Compound & Symmetry & System & Theory & Result \\
\hline
NbHfO4 & I-4m2 & under 8 GPa pressure & r²SCAN & density of electronic states g(E) within roughly 0.2 eV on either side of the Fermi level 0.729 states/eV per atom; Drude plasma energy ħω_p averaged over directions 2.268 eV; basal-plane Drude plasma energy ħω_p 2.698 eV; free-carrier plasma energy in the c direction 0.935 eV; directionally averaged resistivity–mean free path product 18.01 10⁻¹⁶ Ω m²; basal-plane ρλ 13.16 10⁻¹⁶ Ω m² \\
Ti2WSi6 & C222 & lattice fixed to that of WMo2Si6 & HSE06 & density of electronic states g(E) within roughly 0.2 eV on either side of the Fermi level 0.206 states/eV per atom \\
SnCu2Sb2 & R-3m & - & r²SCAN & density of electronic states g(E) within roughly 0.2 eV on either side of the Fermi level 0.472 states/eV per atom \\
ReMoTiS6 & Cm & under 3 GPa pressure & r2SCAN+D3(BJ) & density of electronic states g(E) within roughly 0.2 eV on either side of the Fermi level 0.174 states/eV per atom \\